Calculated properties

Within r2SCAN meta-GGA, ZrSi2-type hafnium digermanide (remark: metallic, and in good metals electrons carry most of the heat) is found to have an electronic thermal conductivity κ$_{e}$ at 300 K estimated using the Wiedemann-Franz law of 28 W/mK, a Pugh's ratio B/G of 1.64, a longitudinal sound velocity v$_{L}$ of 4.68 km/s, a shear sound velocity of 2.72 km/s, a mean sound speed of 3.01 km/s, a θ$_{Debye}$ of 344 K and a minimal lattice thermal conductivity (k$_{min}$) of 0.83 W/mK.

Within r2SCAN meta-GGA, Ca$_{3}$Ni$_{3}$Si$_{2}$ (Pnma, no. 62) (remark: metallic, and in good metals electrons carry most of the heat) is found to have an electronic contribution to the thermal conductivity (WF law, PBEsol, 300 K) of 15 W/mK, a Pugh's ratio B/G of 1.61, a longitudinal sound velocity v$_{L}$ of 5.29 km/s, a shear sound velocity of 3.08 km/s, a mean sound speed of 3.42 km/s, a θ$_{Debye}$ of 373 K and a minimal lattice thermal conductivity (k$_{min}$) of 0.85 W/mK.

Sr2RhGe (R3m) was studied in r2SCAN+rVV10 (remark: metallic, and in good metals electrons carry most of the heat), where its electronic thermal conductivity at 300 K from the Wiedemann–Franz law (r2SCAN) equals 21 W/mK, its Pugh's ratio B/G equals 3.14, its longitudinal sound velocity v$_{L}$ equals 3.09 km/s, its shear sound velocity equals 1.46 km/s, its mean sound speed equals 1.64 km/s, its θ$_{Debye}$ equals 153 K and its minimal lattice thermal conductivity (k$_{min}$) equals 0.33 W/mK.

Within r2SCAN meta-GGA, Co$_{5}$Al (Cmmm, no. 65) (remark: metallic, and in good metals electrons carry most of the heat) is found to have an electronic contribution to the thermal conductivity (WF law, PBEsol, 300 K) of 73 W/mK, a Pugh's ratio B/G of 2.38, a longitudinal sound velocity v$_{L}$ of 6.07 km/s, a shear sound velocity of 3.15 km/s, a mean sound speed of 3.52 km/s, a θ$_{Debye}$ of 468 K and a minimal lattice thermal conductivity (k$_{min}$) of 1.4 W/mK.

Li$_{3}$Pb (Fm$\bar{3}$m, no. 225) was studied in r2SCAN meta-GGA (remark: metallic, and in good metals electrons carry most of the heat), where its electronic thermal conductivity κ$_{e}$ at 300 K estimated using the Wiedemann-Franz law equals 47 W/mK, its Pugh's ratio B/G equals 1.59, its longitudinal sound velocity v$_{L}$ equals 3.14 km/s, its shear sound velocity equals 1.84 km/s, its mean sound speed equals 2.04 km/s, its θ$_{Debye}$ equals 229 K and its minimal lattice thermal conductivity (k$_{min}$) equals 0.54 W/mK.

Within r2SCAN meta-GGA, LaRhPdAu (Pmmm) (remark: metallic, and in good metals electrons carry most of the heat) is found to have an electronic thermal conductivity κ$_{e}$ at 300 K estimated using the Wiedemann-Franz law of 54 W/mK, a Pugh's ratio B/G of 2.81, a longitudinal sound velocity v$_{L}$ of 3.92 km/s, a shear sound velocity of 1.92 km/s, a mean sound speed of 2.16 km/s, a θ$_{Debye}$ of 242 K and a minimal lattice thermal conductivity (k$_{min}$) of 0.61 W/mK.

BaInGa2Ge (Imm2) was studied in r2SCAN meta-GGA (remark: metallic, and in good metals electrons carry most of the heat), where its electronic thermal conductivity κ$_{e}$ at 300 K estimated using the Wiedemann-Franz law equals 27 W/mK, its Pugh's ratio B/G equals 2.12, its longitudinal sound velocity v$_{L}$ equals 3.60 km/s, its shear sound velocity equals 1.93 km/s, its mean sound speed equals 2.16 km/s, its θ$_{Debye}$ equals 221 K and its minimal lattice thermal conductivity (k$_{min}$) equals 0.49 W/mK.

Within r2SCAN meta-GGA, Ti$_{3}$B$_{2}$ (P4/mbm, no. 127) (remark: metallic, and in good metals electrons carry most of the heat) is found to have an electronic thermal conductivity κ$_{e}$ at 300 K estimated using the Wiedemann-Franz law of 15 W/mK, a Pugh's ratio B/G of 1.30, a longitudinal sound velocity v$_{L}$ of 8.82 km/s, a shear sound velocity of 5.43 km/s, a mean sound speed of 5.99 km/s, a θ$_{Debye}$ of 783 K and a minimal lattice thermal conductivity (k$_{min}$) of 2.1 W/mK.

Nb$_{2}$Co$_{5}$Ir (Amm2, no. 38) was studied in r2SCAN meta-GGA (remark: metallic, and in good metals electrons carry most of the heat), where its electronic thermal conductivity κ$_{e}$ at 300 K estimated using the Wiedemann-Franz law equals 51 W/mK, its Pugh's ratio B/G equals 2.03, its longitudinal sound velocity v$_{L}$ equals 5.57 km/s, its shear sound velocity equals 3.03 km/s, its mean sound speed equals 3.38 km/s, its θ$_{Debye}$ equals 432 K and its minimal lattice thermal conductivity (k$_{min}$) equals 1.2 W/mK.

Rh3Sb (Pm-3m) was studied in r2SCAN meta-GGA (remark: metallic, and in good metals electrons carry most of the heat), where its electronic thermal conductivity κ$_{e}$ at 300 K estimated using the Wiedemann-Franz law equals 42 W/mK, its Pugh's ratio B/G equals 2.00, its longitudinal sound velocity v$_{L}$ equals 5.65 km/s, its shear sound velocity equals 3.10 km/s, its mean sound speed equals 3.45 km/s, its θ$_{Debye}$ equals 416 K and its minimal lattice thermal conductivity (k$_{min}$) equals 1.1 W/mK.

Within r2SCAN meta-GGA, NbPd6Zn (P4/mmm) (remark: metallic, and in good metals electrons carry most of the heat) is found to have an electronic thermal conductivity κ$_{e}$ at 300 K estimated using the Wiedemann-Franz law of 41 W/mK, a Pugh's ratio B/G of 2.53, a longitudinal sound velocity v$_{L}$ of 5.08 km/s, a shear sound velocity of 2.59 km/s, a mean sound speed of 2.90 km/s, a θ$_{Debye}$ of 351 K and a minimal lattice thermal conductivity (k$_{min}$) of 0.94 W/mK.

TaNb$_{2}$MoCo$_{2}$ (Fmm2, no. 42) was studied in r2SCAN meta-GGA (remark: metallic, and in good metals electrons carry most of the heat), where its electronic thermal conductivity κ$_{e}$ at 300 K estimated using the Wiedemann-Franz law equals 12 W/mK, its Pugh's ratio B/G equals 2.78, its longitudinal sound velocity v$_{L}$ equals 5.67 km/s, its shear sound velocity equals 2.80 km/s, its mean sound speed equals 3.14 km/s, its θ$_{Debye}$ equals 380 K and its minimal lattice thermal conductivity (k$_{min}$) equals 1.0 W/mK.

Within r2SCAN meta-GGA, InTi4N2S (P-6m2) (remark: metallic, and in good metals electrons carry most of the heat) is found to have an electronic thermal conductivity κ$_{e}$ at 300 K estimated using the Wiedemann-Franz law of 22 W/mK, a Pugh's ratio B/G of 1.51, a longitudinal sound velocity v$_{L}$ of 7.30 km/s, a shear sound velocity of 4.33 km/s, a mean sound speed of 4.79 km/s, a θ$_{Debye}$ of 603 K and a minimal lattice thermal conductivity (k$_{min}$) of 1.6 W/mK.

PdPtIn (C2/m, no. 12) was studied in r2SCAN meta-GGA (remark: metallic, and in good metals electrons carry most of the heat), where its electronic thermal conductivity κ$_{e}$ at 300 K estimated using the Wiedemann-Franz law equals 94 W/mK, its Pugh's ratio B/G equals 3.22, its longitudinal sound velocity v$_{L}$ equals 4.15 km/s, its shear sound velocity equals 1.94 km/s, its mean sound speed equals 2.19 km/s, its θ$_{Debye}$ equals 256 K and its minimal lattice thermal conductivity (k$_{min}$) equals 0.69 W/mK.

Y$_{4}$RuZn$_{3}$ (P4/mmm, no. 123) was studied in r2SCAN meta-GGA (remark: metallic, and in good metals electrons carry most of the heat), where its electronic thermal conductivity κ$_{e}$ at 300 K estimated using the Wiedemann-Franz law equals 17 W/mK, its Pugh's ratio B/G equals 1.93, its longitudinal sound velocity v$_{L}$ equals 4.50 km/s, its shear sound velocity equals 2.49 km/s, its mean sound speed equals 2.78 km/s, its θ$_{Debye}$ equals 295 K and its minimal lattice thermal conductivity (k$_{min}$) equals 0.67 W/mK.

BaZnAl$_{3}$ (I4mm, no. 107) was studied in r2SCAN meta-GGA (remark: metallic, and in good metals electrons carry most of the heat), where its electronic thermal conductivity κ$_{e}$ at 300 K estimated using the Wiedemann-Franz law equals 32 W/mK, its Pugh's ratio B/G equals 1.42, its longitudinal sound velocity v$_{L}$ equals 5.08 km/s, its shear sound velocity equals 3.06 km/s, its mean sound speed equals 3.39 km/s, its θ$_{Debye}$ equals 356 K and its minimal lattice thermal conductivity (k$_{min}$) equals 0.78 W/mK.